Relaxed structures from a DFT study of As on Ga's site near the interface of Al2O3 on In0.5Ga0.5As(110)

They can include metastable forms and reference structures, such as a clean host or a free molecule. Learned potentials proposed many of the starting structures, and made any amorphous part.

A periodic cell (Al120As109Ga59H8In48O180), relaxed in HSE06:
524
Lattice="11.849 12.4576 0 -11.849 12.4576 0 0.4713 -0.3127 30.4117" pbc="T T T"
As 1.604 4.02 0.188
As 1.624 8.121 0.211
As -4.489 8.189 0.191
As 1.627 16.475 0.202
As -4.225 20.285 0.222
As 1.648 20.567 0.194
As -10.251 12.288 0.335
As 1.628 12.301 0.344
As 7.82 16.53 0.447
Ga 3.068 6.062 0.514
Ga 3.098 18.519 0.516
Ga 9.075 14.277 0.621
As -4.204 16.346 0.643
As -2.724 18.302 0.581
Ga -2.948 6.393 0.683
Ga 9.037 9.865 0.65
Ga -2.905 9.968 0.723
Ga -2.748 14.22 0.685
As 7.785 12.119 0.817
As -4.13 12.182 0.844
Ga -9.13 10.175 0.893
Ga 2.744 10.174 0.873
Ga -9.176 14.417 0.903
Ga 2.729 14.426 0.908
H 8.609 12.129 2.088
H -3.333 12.181 2.138
In 0.192 4.006 2.397
In 6.138 8.009 2.427
In 0.254 16.42 2.427
In 0.237 20.509 2.393
In -5.785 8.094 2.482
In 0.273 8.11 2.456
In 0.18 12.221 2.53
In 6.118 16.501 2.506
In 0.15 24.68 2.52
As -1.384 1.897 2.637
As -1.412 6.096 2.58
As 4.402 6.06 2.617
As 4.476 10.083 2.607
As 4.477 14.436 2.625
As 4.447 18.502 2.603
As -1.4 22.547 2.64
As -7.444 10.127 2.664
As -1.408 10.126 2.654
In -6.027 12.273 2.737
In 5.865 12.256 2.671
As -1.356 14.345 2.679
As -7.48 14.4 2.674
In -5.883 16.455 2.677
As -1.451 18.437 2.674
As 1.665 3.985 4.61
Ga -2.827 6.06 4.649
As -4.233 8.113 4.609
As 1.725 8.101 4.641
As 7.606 8.101 4.613
As 1.751 12.248 4.642
As 1.711 16.427 4.63
As 7.655 16.431 4.629
As 1.69 20.512 4.606
Ga 3.093 6.029 4.693
Ga -8.821 10.15 4.726
Ga -2.865 10.179 4.669
Ga 3.107 10.154 4.7
Ga 8.982 10.166 4.657
As -10.171 12.242 4.665
As -4.268 12.264 4.699
As 7.596 12.26 4.666
Ga -2.859 14.326 4.69
Ga 8.991 14.338 4.662
Ga -8.846 14.352 4.745
Ga 3.088 14.36 4.706
As -4.228 16.399 4.696
Ga -2.888 18.489 4.729
Ga 3.124 18.478 4.675
As -1.501 1.88 6.741
In 0.086 3.964 6.699
As -1.492 6.047 6.732
In -5.811 8.105 6.711
In 0.096 8.123 6.686
In 6.032 8.097 6.718
As -1.491 10.206 6.72
In 0.133 12.262 6.708
In 0.104 16.406 6.702
In 6.057 16.419 6.719
As 4.452 18.484 6.746
In 0.092 20.562 6.677
As -1.503 22.641 6.717
In 0.086 24.718 6.735
As 4.44 6.021 6.756
As -7.419 10.175 6.762
As 4.461 10.187 6.763
In -5.84 12.267 6.799
In 6.046 12.272 6.781
As -7.442 14.341 6.789
As -1.484 14.325 6.752
As 4.449 14.348 6.773
In -5.823 16.4 6.781
As -1.49 18.481 6.76
As 1.656 3.963 8.803
Ga -2.856 6.041 8.811
Ga 3.039 6.031 8.792
As -4.218 8.12 8.791
As 1.681 8.118 8.768
As 7.629 8.105 8.796
Ga -8.802 10.183 8.818
Ga -2.858 10.201 8.787
Ga 3.059 10.187 8.812
Ga 8.985 10.189 8.787
As -10.176 12.26 8.817
As 1.692 12.267 8.81
Ga -8.827 14.347 8.848
Ga -2.849 14.332 8.841
Ga 8.997 14.342 8.831
Ga 3.047 14.351 8.831
As -4.218 16.404 8.847
As 1.669 16.417 8.806
As 7.632 16.416 8.813
Ga -2.856 18.486 8.837
Ga 3.047 18.49 8.782
As 1.676 20.568 8.762
As -4.234 12.272 8.859
As 7.626 12.271 8.855
As 4.441 6.031 10.821
In 0.094 8.131 10.849
As 4.444 18.494 10.812
In 0.092 20.584 10.847
As -1.512 1.884 10.926
In 0.089 3.955 10.912
As -1.498 6.042 10.89
In -5.822 8.113 10.865
In 6.024 8.105 10.87
As -7.404 10.193 10.861
As -1.513 10.207 10.851
As 4.45 10.191 10.859
In -5.85 12.294 10.929
In 0.107 12.272 10.901
In 6.004 12.292 10.92
In 11.946 12.269 10.909
As -7.454 14.349 10.916
As -1.508 14.339 10.935
As 4.405 14.351 10.906
In -5.838 16.399 10.909
In 0.097 16.408 10.913
In 6.016 16.406 10.879
As -1.495 18.492 10.909
As -1.518 22.657 10.851
Ga -2.925 6.017 12.928
Ga 3.091 6.044 12.871
As 1.729 8.127 12.889
Ga -2.974 10.241 12.855
Ga 8.871 10.236 12.854
Ga -2.924 18.472 12.946
Ga 3.094 18.505 12.863
As 1.729 20.585 12.885
As 1.73 3.974 12.963
As -4.269 8.109 12.965
As 7.576 8.104 12.971
Ga -8.716 10.192 12.952
Ga 3.135 10.19 12.95
As -10.112 12.248 12.966
As 1.743 12.249 12.96
As -4.329 12.308 13.048
As 7.518 12.305 13.043
Ga -8.768 14.344 13.027
Ga -2.9 14.338 13.017
Ga 3.087 14.345 13.02
Ga 8.943 14.338 13.001
As -4.293 16.412 13.02
As 1.735 16.433 12.965
As 7.554 16.414 12.995
In -0.044 8.135 14.804
As -1.59 10.199 14.837
In -0.041 20.59 14.803
As -1.593 22.651 14.835
In 0.026 12.229 14.925
In 11.867 12.225 14.928
As -1.396 1.92 14.991
In 0.158 3.993 15.047
As -1.52 6.002 14.953
As 4.354 6.059 14.982
As -7.346 10.23 15.04
As 4.497 10.227 15.042
As -1.388 14.379 15.008
As -1.517 18.458 14.968
As 4.359 18.52 14.972
In -5.847 8.097 15.073
In 5.997 8.094 15.079
As 4.441 14.361 15.147
In 5.984 16.449 15.123
In -5.86 16.451 15.149
In 0.166 16.452 15.053
As -7.405 14.364 15.15
In -5.673 12.335 15.358
In 6.171 12.333 15.352
Ga 2.549 6.33 16.661
Ga 2.558 18.782 16.654
Ga -9.088 9.929 16.754
Ga 2.755 9.933 16.759
Ga -2.9 10.233 16.918
Ga 8.944 10.224 16.915
Ga -2.872 5.988 17.023
As -10.159 12.218 16.958
As 1.683 12.219 16.968
Ga -9.027 14.412 17.02
Ga 2.819 14.414 17.021
As -3.945 16.241 16.998
As 7.888 16.245 16.976
Ga -2.861 18.442 17.045
As 1.067 8.193 17.073
As 1.076 20.646 17.067
As -4.265 8.047 17.188
As 7.582 8.039 17.193
As 1.468 4.15 17.32
Ga -2.26 14.187 17.33
Ga 9.562 14.188 17.299
As 1.475 16.609 17.326
As -4.033 12.385 17.431
As 7.809 12.379 17.427
H -8.366 9.5 18.213
H 3.485 9.504 18.209
O 3.554 19.133 18.245
O 3.545 6.682 18.25
O -1.484 10.018 18.287
H -4.713 16.317 18.302
H 7.104 16.324 18.269
O -1.483 22.463 18.273
O -1.118 2.83 18.446
O -1.094 15.303 18.475
O -1.906 5.558 18.831
O -8.437 13.951 18.904
O 3.403 13.951 18.909
O -1.896 18.024 18.855
O -1.354 12.971 19.004
O 10.503 12.956 18.989
Al -0.556 4.434 19.053
O -6.87 16.604 19.11
O 4.971 16.596 19.117
Al -0.539 16.91 19.1
Al -0.832 11.376 19.196
Al 11.022 11.363 19.181
Al -9.724 12.624 19.302
Al 2.118 12.632 19.314
Al 3.819 5.402 19.397
Al 3.86 8.029 19.366
Al 3.814 17.855 19.399
Al 3.863 20.48 19.361
Al -4.778 8.502 19.628
Al 7.067 8.506 19.628
O -6.58 9.121 19.572
O 5.262 9.128 19.582
Al -2.084 9.158 19.734
O -3.767 9.929 19.693
O 8.079 9.932 19.672
Al -2.084 21.614 19.728
O 0.812 11.226 19.773
O 0.819 23.676 19.754
Al -0.683 1.847 19.932
O -3.054 7.715 19.863
O -3.057 20.177 19.875
Al -0.689 14.314 19.964
Al -7.824 15.229 19.968
Al 4.009 15.227 19.977
O -5.545 11.646 20.078
O 6.292 11.644 20.079
O 1.114 1.408 20.247
O 2.798 4.181 20.211
Al -2.851 6.08 20.238
O -8.594 11.294 20.191
O 3.248 11.303 20.21
O 2.792 16.643 20.225
O 2.294 8.415 20.3
O 1.107 13.867 20.265
Al -2.843 18.545 20.262
O 2.292 20.854 20.293
O 0.715 5.772 20.406
O 4.557 6.674 20.407
Al -6.929 10.664 20.363
Al 4.91 10.666 20.382
O -5.904 14.84 20.407
O 5.929 14.837 20.425
Al -5.607 16.561 20.362
Al 6.23 16.556 20.372
O 0.693 18.208 20.411
O 4.554 19.128 20.407
O -4.502 5.449 20.506
Al 1.925 10.142 20.531
O -4.498 17.916 20.514
Al 1.931 22.586 20.507
O -0.9 3.652 20.711
O -0.551 8.599 20.678
O 10.098 10.793 20.739
Al 8.112 11.271 20.736
O -0.917 16.106 20.747
O -0.543 21.054 20.665
O -1.751 10.805 20.757
Al -3.729 11.269 20.758
Al -5.51 13.218 20.756
Al 6.324 13.213 20.765
Al 0.81 7.458 20.876
Al 0.804 19.902 20.884
O -3.783 13.06 21.114
O 8.059 13.062 21.092
O -5.103 8.008 21.402
O 6.744 8.018 21.403
Al 1.67 4.698 21.467
Al 5.908 6.43 21.547
Al 1.662 17.145 21.488
Al -5.951 6.427 21.554
O -1.178 13.697 21.683
O 10.673 13.712 21.652
O -8.289 14.678 21.653
O 3.541 14.669 21.657
Al 1.87 1.867 21.762
O -2.009 5.992 21.85
Al 1.852 14.31 21.789
O -6.441 17.073 21.854
O 5.402 17.075 21.862
O -2.013 18.452 21.878
Al -0.639 10.012 21.968
Al -0.63 22.462 21.95
O 1.221 10.015 22.149
O -6.828 10.249 22.116
O 5.004 10.244 22.138
O -6.595 12.946 22.063
O 5.238 12.931 22.069
O 1.236 22.476 22.127
Al -1.616 4.267 22.214
Al -2.826 13.938 22.249
Al 9.025 13.946 22.211
Al -1.625 16.724 22.253
O -4.061 10.555 22.394
O 7.77 10.57 22.377
O 1.148 3.277 22.487
O 1.141 15.726 22.509
Al -5.35 9.312 22.553
Al 6.495 9.317 22.557
O -3.088 15.666 22.636
O 8.762 15.674 22.594
O 2.626 5.51 22.705
O 0.588 7.149 22.699
O 2.613 17.968 22.718
O 0.582 19.596 22.706
O -10.415 13.041 22.931
Al -1.201 7.218 22.977
O 1.419 13.025 22.955
Al 11.486 12.954 23.019
Al -7.008 14.503 22.98
Al 4.815 14.497 22.975
Al -1.199 19.67 23.017
O 5.184 6.679 23.128
Al -0.378 12.941 23.06
O 5.168 19.138 23.131
O -1.404 8.945 23.177
O 11.051 11.321 23.239
Al -7.055 11.681 23.224
Al 4.769 11.675 23.248
O -1.386 21.407 23.181
Al 4.325 5.11 23.302
O -0.786 11.299 23.294
Al 4.312 17.567 23.314
O -0.696 4.461 23.693
Al 1.976 9.727 23.715
O -2.886 12.963 23.724
O 8.952 12.987 23.695
O -0.701 16.909 23.726
Al 2.008 22.206 23.689
O 2.906 8.252 23.834
O 2.89 20.707 23.84
Al 1.976 6.694 23.899
Al -3.868 11.455 23.947
Al 7.967 11.482 23.919
O -5.383 14.494 23.888
O 6.453 14.503 23.863
Al 1.956 19.145 23.931
O 4.282 15.946 24.018
O -7.546 15.954 24.014
O -8.589 10.974 24.1
O 3.208 10.969 24.128
O -7.741 13.275 24.146
O 4.097 13.259 24.144
Al -4.236 15.822 24.142
Al 7.608 15.83 24.096
O -5.683 8.786 24.176
O 6.181 8.778 24.182
O -5.565 11.764 24.176
O 6.27 11.768 24.187
O -0.647 1.637 24.328
Al 0.483 3.076 24.262
Al 0.474 15.518 24.289
Al 4.549 7.716 24.386
Al -9.485 13.125 24.446
O -0.66 14.082 24.364
Al 4.529 20.172 24.387
Al 2.356 13.089 24.474
O -1.713 6.774 24.6
Al -1.115 10.099 24.593
O -1.709 19.219 24.631
Al -1.107 22.603 24.563
O -4.91 17.266 24.702
O 6.926 17.271 24.65
O 2.082 2.334 24.927
O 3.623 6.093 24.89
O 0.712 9.747 24.913
O 8.893 10.386 24.91
O 2.074 14.761 24.941
O 3.603 18.55 24.898
O 0.729 22.305 24.854
O -2.962 10.343 24.952
Al -0.599 5.41 25.235
Al 6.018 13.221 25.245
Al -2.327 13.81 25.247
Al 9.536 13.825 25.202
Al -5.832 13.185 25.28
O 8.835 15.454 25.332
Al -0.609 17.841 25.291
O 0.925 6.465 25.378
O -3.013 15.445 25.383
O 0.906 18.911 25.415
Al -8.126 15.329 25.548
Al 3.697 15.328 25.556
O 0.254 3.914 25.824
O 0.246 16.338 25.849
Al -5.283 8.556 25.892
Al 6.583 8.555 25.901
Al -8.457 11.149 25.923
O 7.721 13.016 25.936
Al 3.321 11.09 25.963
O 2.059 12.326 26.027
O -9.749 12.361 26
O -4.114 12.994 25.96
O -4.313 7.061 26.066
Al -2.565 7.085 26.134
O -7.015 8.239 26.099
O 4.842 8.235 26.105
O -4.3 19.522 26.113
Al -2.546 19.531 26.17
O 4.924 11.517 26.299
O -6.862 11.598 26.295
O -6.829 14.335 26.332
O 5.002 14.318 26.319
Al -4.98 17.831 26.331
Al 6.843 17.825 26.283
O -1.038 22.949 26.328
O -1.062 10.366 26.372
Al 3.803 5.686 26.621
Al 3.764 18.146 26.636
O 3.014 4.062 26.709
O -1.627 5.711 26.736
Al 9.003 10.216 26.714
O 2.995 16.508 26.724
Al 0.726 22.585 26.675
O 2.533 9.773 26.823
Al 0.665 9.999 26.767
Al -2.851 10.152 26.774
O 10.119 13.96 26.847
O -1.67 18.111 26.774
O 2.589 22.31 26.761
O -4.697 9.874 26.905
O 7.158 9.894 26.89
O -1.744 13.917 26.896
O 5.381 5.518 27.095
Al 1.201 6.878 27.128
Al 8.99 15.572 27.138
O 5.361 17.967 27.057
Al 1.342 3.743 27.203
Al -2.827 15.607 27.183
Al 1.318 16.184 27.24
Al 1.157 19.357 27.192
O -2.342 20.968 27.154
O -2.387 8.419 27.266
O 2.917 7.032 27.415
O 2.897 19.514 27.419
O 0.435 20.956 27.434
Al 3.762 8.627 27.488
O -4.114 16.83 27.549
O 7.726 16.818 27.478
Al 3.74 21.115 27.463
O 0.317 8.329 27.579
Al -6.062 10.806 27.674
Al 5.767 10.786 27.662
Al -3.896 12.867 27.718
Al 7.905 12.863 27.695
O 0.962 2.064 27.785
Al 1.758 12.841 27.788
Al -10.059 12.885 27.758
O 0.946 14.483 27.82
O 0.769 5.324 27.931
O 9.08 11.558 27.936
O 0.776 17.754 27.949
O 0.529 24.058 27.911
O -2.762 11.515 27.974
O 0.509 11.515 27.954
Al -6.877 13.725 28.075
Al 4.945 13.714 28.064
Al -0.745 1.942 28.218
O 8.06 14.499 28.249
O -1.444 3.577 28.297
Al -0.969 5.268 28.321
O -5.537 12.4 28.298
O 6.28 12.389 28.274
O -8.451 13.082 28.274
O 3.379 13.057 28.269
Al -0.76 14.377 28.265
O -3.768 14.509 28.284
O -1.42 16.028 28.329
O -7.091 9.649 28.435
Al -0.975 17.783 28.446
Al -1.051 20.94 28.415
O 4.781 9.612 28.462
Al -1.176 8.284 28.604
Al 10.74 11.583 28.716
Al -1.116 11.511 28.776
Al 6.959 15.81 28.842
Al -4.879 15.804 28.87
O -6.4 15.075 29.018
O 5.439 15.068 28.993
O -0.989 19.386 29.053
O -1.327 6.64 29.336
O -1.236 22.389 29.421
O -1.27 9.837 29.48
O -1.152 13.196 29.513
O 10.703 13.245 29.472
H 4.622 5.751 29.786
H 4.636 18.188 29.772
